First-principles data

Formula & Case & Method & Remark & Result \\
\hline
reaction H2* → 2 H* on Al/Sc-terminated Al3Sc(111) precovered with 13.8 N per nm² & 1.16 nm² of surface per periodic cell & harmonic transition-state theory on RPBE//rev-vdW-DF2 & the surface itself rearranges; the layer rearranges into a lower form than its reference; counts from the reactant's rearranged layer; the layer is metastable & log10 of the forward rate constant in s⁻¹ (200 °C) 0.5; log10 of the forward rate constant in s⁻¹ (300 °C) 2.1; log10 of the forward rate constant in s⁻¹ (400 °C) 3.3; log10 of the backward rate constant in s⁻¹ (300 °C, per site at unit coverages) -5.5 \\
bond-breaking step that turns adsorbed AlCl4 into adsorbed AlCl3 plus chlorine adatom on Al/Ir-terminated IrAl(110) & - & harmonic transition-state theory on rev-vdW-DF2 & this method missed its lab check on barriers; an earlier saddle may be higher & log10 of the forward rate constant in s⁻¹ (200 °C) 10.3; log10 of the forward rate constant in s⁻¹ (300 °C) 10.7; log10 of the forward rate constant in s⁻¹ (400 °C) 11.0; log10 of the backward rate constant in s⁻¹ (300 °C, per site at unit coverages) 5.5 \\
CH3CH(CH3)CH3* formation via Ru(CH3CH(CH2)CH3)Cl3* + H* → RuCl3* + CH3CH(CH3)CH3* on the RuAl(100) surface terminated by aluminum & - & harmonic transition-state theory on r2SCAN+rVV10//rev-vdW-DF2 & the same calculation in rev-vdW-DF2 missed its lab check on barriers; a lower minimum lies just before the saddle & log10 of the forward rate constant in s⁻¹ (200 °C, per site at unit coverages) 9.4; log10 of the forward rate constant in s⁻¹ (300 °C, per site at unit coverages) 10.2; log10 of the forward rate constant in s⁻¹ (400 °C, per site at unit coverages) 10.7 \\
reaction Ti(CH3CH(CH3)O)2* → Ti(CH3CH(CH3)O)* + CH3CH(CH3)O* on N/Ti-terminated TiN(100) & - & harmonic transition-state theory on rev-vdW-DF2 & this method missed its lab check on barriers & log10 of the forward rate constant in s⁻¹ (200 °C) -9.9; log10 of the forward rate constant in s⁻¹ (300 °C) -6.0; log10 of the forward rate constant in s⁻¹ (400 °C) -3.2; log10 of the backward rate constant in s⁻¹ (300 °C, per site at unit coverages) 9.7 \\
splitting of surface-bound AlH$_{2}$(Me-amd) into AlH$_{2}$ and Me-amd adsorbates on the (111) face of nickel & Me-amd: N,N'-dimethylacetamidinate & harmonic transition-state theory on RPBE//rev-vdW-DF2 & a reactant or product has no intact minimum; further bonds break past the saddle & log10 of the forward rate constant in s⁻¹ (200 °C) 0.1; log10 of the forward rate constant in s⁻¹ (300 °C) 2.4; log10 of the forward rate constant in s⁻¹ (400 °C) 4.0; log10 of the reaction probability per collision from the gas (300 °C) -11.8 \\
reaction cyclo[CH(SiCl2)CHCHCHCH]* → cyclo[CH(SiCl)CHCHCHCH]* + Cl* on Si-terminated hexagonal MoSi2(10-11) & - & harmonic transition-state theory on optB88-vdW//rev-vdW-DF2 & the same calculation in rev-vdW-DF2 missed its lab check on barriers & log10 of the forward rate constant in s⁻¹ (200 °C) 11.1; log10 of the forward rate constant in s⁻¹ (300 °C) 11.4; log10 of the forward rate constant in s⁻¹ (400 °C) 11.6; log10 of the backward rate constant in s⁻¹ (300 °C, per site at unit coverages) 8.3 \\
reaction Ru(acac)2(CO)2* → Ru(CH3C(O)CHC(CH2)O)(acac)(CO)2* + H* on Ru(0001) precovered with 1.3 acac per nm² & 1.59 nm² cell, acac: acetylacetonate & harmonic transition-state theory on r2SCAN+rVV10//rev-vdW-DF2 & the same calculation in rev-vdW-DF2 missed its lab check on clean surfaces' barriers; the barrier may be too high, as the path starts above the reactants' lowest state; may be too fast, as any rise to the separated fragments isn't counted & log10 of the forward rate constant in s⁻¹ (200 °C) 9.6; log10 of the forward rate constant in s⁻¹ (300 °C) 10.3; log10 of the forward rate constant in s⁻¹ (400 °C) 10.8 \\
CCCC* dissociation to 2 C2* on Ir(211) & - & harmonic transition-state theory on r2SCAN+rVV10//rev-vdW-DF2 & the same calculation in rev-vdW-DF2 missed its lab check on barriers & log10 of the forward rate constant in s⁻¹ (200 °C) 6.0; log10 of the forward rate constant in s⁻¹ (300 °C) 7.3; log10 of the forward rate constant in s⁻¹ (400 °C) 8.2; log10 of the backward rate constant in s⁻¹ (300 °C, per site at unit coverages) -3.0 \\
dissociation of adsorbed CH$_{2}$N into adsorbed HCN and an adsorbed H atom on Si-terminated MnP-type RhSi(011) (axes b < a < c) & - & harmonic transition-state theory on optB88-vdW//rev-vdW-DF2 & the same calculation in rev-vdW-DF2 missed its lab check on barriers & log10 of the forward rate constant in s⁻¹ (200 °C) 2.6; log10 of the forward rate constant in s⁻¹ (300 °C) 4.2; log10 of the forward rate constant in s⁻¹ (400 °C) 5.4; log10 of the backward rate constant in s⁻¹ (300 °C, per site at unit coverages) 7.6 \\
HF* → F* + H* on Rh(111) & - & harmonic transition-state theory on optB88-vdW//rev-vdW-DF2 & the same calculation in rev-vdW-DF2 missed its lab check on barriers & log10 of the forward rate constant in s⁻¹ (200 °C) 7.0; log10 of the forward rate constant in s⁻¹ (300 °C) 7.8; log10 of the forward rate constant in s⁻¹ (400 °C) 8.4; log10 of the backward rate constant in s⁻¹ (300 °C, per site at unit coverages) 7.3; log10 of the reaction probability per collision from the gas (300 °C) -3.9 \\
MoO$_{2}$F(a) → MoO$_{2}$(a) + F(a) on the Mo(110) surface with a preadsorbed silicon density of 16.9 atoms/nm² & 1.12 nm² of surface per periodic cell & harmonic transition-state theory on optB88-vdW//rev-vdW-DF2 & the same calculation in rev-vdW-DF2 missed its lab check on clean surfaces' barriers; the surface itself rearranges; the layer rearranges into a higher form than its reference, and a lower one may exist; an adsorbed state may be short-lived; the barrier may be too high, as the path starts above the reactants' lowest state & log10 of the forward rate constant in s⁻¹ (200 °C) 5.1; log10 of the forward rate constant in s⁻¹ (300 °C) 6.5; log10 of the forward rate constant in s⁻¹ (400 °C) 7.5 \\
COOH* dissociation into CO* and OH* on the Co/Si-terminated CoSi(100) surface & - & harmonic transition-state theory on optB88-vdW//rev-vdW-DF2 & the same calculation in rev-vdW-DF2 missed its lab check on barriers; the saddle is mainly another motion than the bond's breaking & log10 of the forward rate constant in s⁻¹ (200 °C) 7.5; log10 of the forward rate constant in s⁻¹ (300 °C) 8.6; log10 of the forward rate constant in s⁻¹ (400 °C) 9.3; log10 of the backward rate constant in s⁻¹ (300 °C, per site at unit coverages) -3.5 \\
chlorine abstraction from adsorbed Al(N(CH$_{3}$)$_{2}$)3Cl by the aluminum/rhodium-terminated (110) face of RhAl to leave Al(N(CH$_{3}$)$_{2}$)3 and Cl on the surface & - & harmonic transition-state theory on optB88-vdW//rev-vdW-DF2 & the same calculation in rev-vdW-DF2 missed its lab check on barriers & log10 of the forward rate constant in s⁻¹ (200 °C) 3.2; log10 of the forward rate constant in s⁻¹ (300 °C) 5.1; log10 of the forward rate constant in s⁻¹ (400 °C) 6.4; log10 of the backward rate constant in s⁻¹ (300 °C, per site at unit coverages) 1.1 \\
CCCHCC* dissociation into CHCC* and C2* on the Al/Ni-terminated NiAl(110) surface & - & harmonic transition-state theory on optB88-vdW//rev-vdW-DF2 & the same calculation in rev-vdW-DF2 missed its lab check on barriers & log10 of the forward rate constant in s⁻¹ (200 °C) -3.9; log10 of the forward rate constant in s⁻¹ (300 °C) -0.9; log10 of the forward rate constant in s⁻¹ (400 °C) 1.2; log10 of the backward rate constant in s⁻¹ (300 °C, per site at unit coverages) 1.5 \\
the reaction CH3CH2CH* → CH3CH2C* + H* on Si-terminated C49-TiSi2(021) (axes a < c < b) & - & harmonic transition-state theory on r2SCAN+rVV10//rev-vdW-DF2 & the same calculation in rev-vdW-DF2 missed its lab check on barriers & log10 of the forward rate constant in s⁻¹ (200 °C) 6.5; log10 of the forward rate constant in s⁻¹ (300 °C) 7.7; log10 of the forward rate constant in s⁻¹ (400 °C) 8.5; log10 of the backward rate constant in s⁻¹ (300 °C, per site at unit coverages) 2.9 \\
the reaction cyclo[CH(SiCl3)CHCHCHCH]* → (Cp)* + SiCl3* on Si-terminated IrSi(011) (axes b < a < c) & - & harmonic transition-state theory on optB88-vdW//rev-vdW-DF2 & the same calculation in rev-vdW-DF2 missed its lab check on barriers & log10 of the forward rate constant in s⁻¹ (200 °C) -0.9; log10 of the forward rate constant in s⁻¹ (300 °C) 1.8; log10 of the forward rate constant in s⁻¹ (400 °C) 3.8; log10 of the backward rate constant in s⁻¹ (300 °C, per site at unit coverages) -4.5; log10 of the reaction probability per collision from the gas (300 °C) -3.0 \\
the reaction dmap* → CH3N(CH3)CHCH(CH3)O* + H* on Ni/Si-terminated NiSi(111) & dmap: 1-dimethylamino-2-propoxide & harmonic transition-state theory on optB88-vdW//rev-vdW-DF2 & the same calculation in rev-vdW-DF2 missed its lab check on barriers & log10 of the forward rate constant in s⁻¹ (200 °C) -1.0; log10 of the forward rate constant in s⁻¹ (300 °C) 1.4; log10 of the forward rate constant in s⁻¹ (400 °C) 3.1; log10 of the backward rate constant in s⁻¹ (300 °C, per site at unit coverages) -1.6 \\
dissociation of adsorbed MoNBr$_{3}$ into adsorbed MoBr$_{3}$ and N on Mo/N-terminated β-Mo$_{2}$N(001) & - & harmonic transition-state theory on RPBE//rev-vdW-DF2 & the barrier may be far too high, as the path may not begin at the reactant's lowest pose; a reactant or product has no intact minimum & log10 of the forward rate constant in s⁻¹ (200 °C) -6.0; log10 of the forward rate constant in s⁻¹ (300 °C) -2.6; log10 of the forward rate constant in s⁻¹ (400 °C) -0.3 \\
reaction Si2* → 2 Si* on Si-terminated tetragonal WSi2(112) & - & harmonic transition-state theory on RPBE//rev-vdW-DF2 & the surface itself rearranges; the saddle has no imaginary mode on a rigid slab & log10 of the forward rate constant in s⁻¹ (200 °C) 10.3; log10 of the forward rate constant in s⁻¹ (300 °C) 10.8; log10 of the forward rate constant in s⁻¹ (400 °C) 11.1 \\
the reaction H2O* + Br* → HBr* + OH* on Si-terminated Mo3Si(110) & - & harmonic transition-state theory on RPBE//rev-vdW-DF2 & - & log10 of the forward rate constant in s⁻¹ (200 °C, per site at unit coverages) 5.2; log10 of the forward rate constant in s⁻¹ (300 °C, per site at unit coverages) 6.5; log10 of the forward rate constant in s⁻¹ (400 °C, per site at unit coverages) 7.4; log10 of the backward rate constant in s⁻¹ (300 °C, per site at unit coverages) 10.2 \\
elementary step COH* + * → CO* + H* on TaSi$_{2}$(10$\bar{1}$2) with Si termination & - & harmonic transition-state theory on optB88-vdW//rev-vdW-DF2 & the same calculation in rev-vdW-DF2 missed its lab check on barriers & log10 of the forward rate constant in s⁻¹ (200 °C) 9.2; log10 of the forward rate constant in s⁻¹ (300 °C) 9.8; log10 of the forward rate constant in s⁻¹ (400 °C) 10.2; log10 of the backward rate constant in s⁻¹ (300 °C, per site at unit coverages) 1.3 \\
CH$_{3}$NCH$_{2}$* → CH$_{3}$NCH* + H* on Co(0001) & - & harmonic transition-state theory on RPBE//rev-vdW-DF2 & - & log10 of the forward rate constant in s⁻¹ (200 °C) 11.8; log10 of the forward rate constant in s⁻¹ (300 °C) 12.1; log10 of the forward rate constant in s⁻¹ (400 °C) 12.3; log10 of the backward rate constant in s⁻¹ (300 °C, per site at unit coverages) 7.9; log10 of the reaction probability per collision from the gas (300 °C) -3.0 \\
decomposition of adsorbed SiH$_{2}$OC(CH$_{3}$)(CHC(CH$_{3}$)(O)) to adsorbed SiHOC(CH$_{3}$)(CHC(CH$_{3}$)(O)) and an adsorbed hydrogen atom on the silicon-terminated (011) surface of PtSi (indexed with b < a < c) & - & harmonic transition-state theory on rev-vdW-DF2 & this method missed its lab check on barriers; an earlier saddle may be higher; no saddle was found on the path & log10 of the forward rate constant in s⁻¹ (200 °C) 13.0; log10 of the forward rate constant in s⁻¹ (300 °C) 13.1; log10 of the forward rate constant in s⁻¹ (400 °C) 13.1; log10 of the backward rate constant in s⁻¹ (300 °C, per site at unit coverages) 8.6 \\